Simulation summary

When R-3m PtCoO2(01-12) on P63/mmc InGaO3(11-20) is calculated with r²SCAN+rVV10 (remark: this method failed a lab check: work of separation), the work of separation (WoS) is 1.35 J m-2.
We ran DFT (r2SCAN) on BaCuScTe3 (space group Cmcm) and found that its shear elastic modulus is 23 GPa and its elastic modulus (E) is 59 GPa.
We ran r²SCAN+rVV10 on orthorhombic TiSi(001) on a rhombohedral LaCuO2(01-12) substrate (remark: this method failed a lab check: work of separation) and found that its work of separation (WoS) is 1.99 J m-2.
When NbRh on amorphous ZrO2 is calculated with DFT (r2SCAN) (remark: a learned potential made the glass), the work function of the separated electrode is 4.07 eV and the W_sep (unrelaxed) is 3.00 J m-2.
We ran HSE06 with r²SCAN's spin-orbit shift on a bilayer with SnO on top of WSTe and found that its calculated Eg(WSTe) is 1.65 eV and its calculated Eg(SnO) is 3.96 eV.
When cubic CaSe(100) on a tetragonal CuInSe2(110) substrate is calculated with r²SCAN+rVV10, the work of separation (WoS) is 0.342 J m-2, the minimum atom–atom distance between film and substrate is 2.77 angstrom and the interface dipole is -0.891 eV.
We ran r²SCAN+rVV10 with HSE06 band edges on a film of cubic Ca(110) on cubic LiBr(110), coincidence cell 3 (remark: this method failed a lab check: a barrier's change between two metals on one substrate) and found that its Schottky barrier to the conduction band is 1.46 eV and its Schottky barrier to the valence band is 4.67 eV.
When I4/mmm MoSi2(101) on Imma SiB3(010) is calculated with r²SCAN+rVV10, the minimum atom–atom distance between film and substrate is 2.13 angstrom and the interface dipole is -0.282 eV.
When a film of orthorhombic Gd3GaO6(110) on orthorhombic GeS(001) is calculated with r²SCAN+rVV10 with HSE06 band edges (remark: 4f levels left out), the VBO (Gd3GaO6 relative to GeS) is -2.54 eV and the CBO (Gd3GaO6 relative to GeS) is 1.10 eV.
When the In0.25Al0.3125Ga0.4375N–Ga0.875Al0.125N heterointerface, pseudomorphic on Cd0.0625Zn0.9375O(0001) is calculated with HSE06 + SOC, the CBO (Ga0.875Al0.125N relative to In0.25Al0.3125Ga0.4375N) is 0.326 eV, the calculated Eg(In0.25Al0.3125Ga0.4375N) is 2.86 eV and the calculated Eg(Al0.125Ga0.875N) is 3.13 eV.
We ran r²SCAN+rVV10 with HSE06 band edges on a film of tetragonal Mn2Au(001) on cubic CaTe(100) (remark: this method failed a lab check: a barrier's change between two metals on one substrate) and found that its Schottky barrier to the conduction band is 0.683 eV and its Schottky barrier to the valence band is 1.34 eV.
When Ti3Zr on a-ZrO2 is calculated with r²SCAN with HSE06 band edges (remark: a learned potential made the glass; doubtful), the Schottky barrier to the valence band is 4.19 eV.
When Ba2Cu2O3 (space group C2/m) is calculated with DFT (r2SCAN), the compression modulus is 52 GPa.
When Ta3In (space group Pm-3n) is calculated with r²SCAN+rVV10, the magnetization M is 0.0 μB/atom.
When P-4m2 AlInAs2(112) [zincblende (110)] on R-3c AlF3(10-14) is calculated with r²SCAN+rVV10 with HSE06 band edges, the VBO (AlInAs2 relative to AlF3) is 7.08 eV and the CBO (AlInAs2 relative to AlF3) is -2.27 eV.
We ran r²SCAN+rVV10 on the VTe2–single-layer HfS2 interface and found that its Wad (unrelaxed) is 0.296 J m-2, its vertical separation dz at the interface is 3.35 angstrom, its contact work function is 4.83 eV and its sheet-induced vacuum level shift is 0.338 eV.